Formula	Space group	System	Functional	Remark	Result
Sr2BiPO6	Cmc21	-	r²SCAN	doubtful	hole mass (harmonic mean over directions) 5.966 m_e
trigonal CsRbMgCrH6	No. 156	opposite spins on successive (0001) layers	TASK	-	magnetic moment 0.00 μB per atom